Simulation summary

Crystal, Symmetry, Case, Theory, Remark, Result
reaction Ni(iPr-amd)2(g) + Al(C2H5)3(g) → NiAl(s) + 2 CH3CH(CH3)NC(CH3)NC(CH3)CH3(g) + 3 C2H4(g) + 5/2 H2(g), -, "iPr-amd: N,N'-diisopropylacetamidinate", ωB97M(2) with measured sublimation enthalpies and rev-vdW-DF2's formation energy of the solid, the same calculation in ωB97M-V missed its lab check, enthalpy of reaction at 298 K 2.10 eV
amorphous SiO2 with 2.1 OSiMe3 and 2.1 OH per nm², -, "etch step (*O)3Si(OSi(CH3)3) + HF(g) + HF(g) → (*O)2SiF(OSi(CH3)3) + *OH + HF(g) (HF breaking the Si-O back bond, with a second HF as the proton's relay), at the Si that starts bonded to O at 1.60, O at 1.60, O at 1.66 and O at 1.66 Å, whose 1.66 Å bond breaks, 1.45 nm² cell", r2SCAN+rVV10, one patch of a glass that a learned potential made; one site of one small amorphous model; the reference surface relaxed to a lower form, highest occupied level of the slab relative to the vacuum level before reaction -6.96 eV; lowest unoccupied level of the slab relative to the vacuum level before reaction -1.28 eV; change in outward dipole moment per cell from the initial surface to the transition state -0.13 e Å; Hirshfeld partial charge on the reacting silicon in the transition state 0.58 e
AlAs, F-43m, "aluminum recoil atom, bonded to 4 As, 144-atom cell at 0 K, kicked about 3° off [111], 3° from pointing at a bonded neighbour, on a line that passes 0.1 Å from the As atom 2.5 Å ahead", r2SCAN molecular dynamics, not checked against measurements, stored energy of the relaxed damage for a recoil energy of 24.8 eV 11.23 eV
amorphous In-Ga-Zn oxide (In:Ga:Zn = 2:1:3), -, "O atom (bonded to 2 In and 1 Ga; to 2 In, 1 Ga and 1 Zn without the defect; 2.74 Å from the defect) at an O vacancy (charge 0; the missing O was bonded to 1 Ga and 2 Zn; nearest metals Ga at 1.4 Å, Zn at 1.5 Å, Zn at 2.1 Å, Zn at 3.1 Å and In at 3.5 Å)", HSE06 on r2SCAN geometries, such values missed their lab check; a learned potential made the glass, C_Q (e²qQ/h) of ¹⁷O 4.62 MHz
"Si3N4 (amorphous, surface NH2: 4.3 nm⁻², surface NH: 4.3 nm⁻²)", -, "etch step (*N)SiF3 + HCl(g) → *NH + SiClF3(g) (HCl breaking the last Si-N back bond; once the site has reacted with 2 HF), at the Si that starts bonded to F at 1.57, F at 1.58, F at 1.59 and N at 1.68 Å, whose 1.68 Å bond breaks, 1.16 nm² cell", r2SCAN+rVV10, "not checked against measurements; its edge-sharing tetrahedra may be unusually reactive; one patch of a glass that a learned potential made; one site of one small amorphous model; the reference surface relaxed to a lower form; the surface is metastable, as it has a lower form", energy of reaction for infinitely separated reactants and products 0.17 eV; ΔE (separated reactants → adsorbed products) -0.06 eV
amorphous form of Ga2O3, -, "Ga atom (bonded to 4 O at 1.82 to 1.88 Å) (the higher in coupling of 2 such), defect-free, quenched sample 6", DFT (r2SCAN), such values missed their lab check; a learned potential made the glass, ⁷¹Ga quadrupole coupling C_Q (eQV_zz/h) 13.4 MHz; η (EFG) 0.58
Ti(CH3)2Cp2 adsorbed on Si-terminated C54-TiSi2(111) precovered with 8.8 Cl per nm², -, 1.82 nm² cell, RPBE//rev-vdW-DF2, the same calculation in rev-vdW-DF2 missed its lab check on clean surfaces; the surface itself rearranges; the layer rearranges into a lower form than its reference; may include a further rebuilding of the surface; it binds differently on the clean surface, shift in adsorption energy vs. the clean surface (positive if weaker) 0.35 eV
"(-111) surface of monoclinic HfO2, bare at first, then loaded with 10.7 HBr per nm²", -, 1.31 nm² cell, r2SCAN+rVV10, "a rebuilt layer, which a real surface needn't reach", "q_Br from Bader charge analysis, averaged over added Br with 1 H in the first coordination shell -0.19 e; d(Br-H), mean for added Br bonded to 1 H 1.443 Å"